rev-vdW-DF2 run on solid CuTi2(OiPr)9Cl, molecular crystal, space group P-1, 2 formula units per primitive cell finished: min. intermol. H-H dist. = 2.25 Å, min. intermol. C-C dist. = 3.44 Å